First-principles data

With r²SCAN+rVV10, we obtain for Cu1 Rb1 S3 Th1 (space group Cmcm, #63) (at a temperature of 300 K) a 100 × F_cubic/F_harmonic at classical thermal displacements of 21, a four-phonon percentage of the total scattering rate of heat-carrying phonons of 17 and a coherences' conductivity κ_C as a percentage of total lattice thermal conductivity of 7.

Calculations on Cd1 Mg1 Se4 Zn2 (space group I-42m, #121) (at a temperature of 300 K) with r²SCAN+rVV10 yield a 100 × F_cubic/F_harmonic at classical thermal displacements of 22, a four-phonon percentage of the total scattering rate of heat-carrying phonons of 17 and a coherences' conductivity κ_C as a percentage of total lattice thermal conductivity of 2.

Calculations on Al1 F6 Fe1 (space group R-3, #148) (at a temperature of 300 K) with r²SCAN+U yield a 100 × F_cubic/F_harmonic at classical thermal displacements of 17, a four-phonon percentage of the total scattering rate of heat-carrying phonons of 9 and a coherences' conductivity κ_C as a percentage of total lattice thermal conductivity of 4.

With r²SCAN+rVV10, we obtain for HfTe3 (space group P21/m) (at 600 K) a 100 × F_cubic/F_harmonic at classical thermal displacements of 26, a four-phonon percentage of the total scattering rate of heat-carrying phonons of 9 and a coherences' conductivity κ_C as a percentage of total lattice thermal conductivity of 5.